First-principles data

| Formula | Case | Theory | Remark | Bader charge on the reacting Si atom in the transition state [e] | Bader charge on the reacting O atom in the transition state [e] | Bader charge on the reacting Mo atom in the transition state [e] | Bader charge on the reacting Cl atom in the transition state [e] |
|---|---|---|---|---|---|---|---|
| amorphous SiO2 with 4.1 OH/nm² | reaction [C2H3O2]* + MoOCl4 → Cl* + [C2H3O2]MoOCl3 at a full inhibitor layer of acetic acid (bound by AcOH + OH* → C2H3O2* + H2O; 3.4 per nm²), surface cell area 1.45 nm² | r2SCAN+rVV10 | an unconfirmed saddle; one patch of a glass that a learned potential made; the slab has a lower form | 3.27 | -1.25 | 2.47 | -0.64 |